First-principles data

According to r²SCAN, an In atom (neighbours O at 2.05, 2.10, 2.13, 2.18 and 2.28 Å; nearest metal Zn at 3.01 Å; 4.69 Å from the defect) at an O vacancy (charge +1; the missing O was bonded to 3 In and 1 Zn; nearest metals Zn at 1.8 Å, In at 2.2 Å, In at 2.4 Å, In at 2.5 Å and Zn at 3.0 Å) in amorphous InGaZnO₄ (a-InGaZnO₄) (remark: not checked against measurements; a learned potential made the glass; this method's Ga and In couplings were 30 to 70% too small in two measured radicals; the isotropic part lacks core polarization; this form is never the stable one in HSE06) has an a_iso(¹¹⁵In) of 67.5 MHz, a weakest principal hyperfine coupling to the indium-115 nucleus of 65.7 MHz, a ¹¹⁵In A-tensor principal value (middle by absolute value) of 66.1 MHz and a ¹¹⁵In hyperfine interaction along the principal axis of strongest coupling of 70.7 MHz.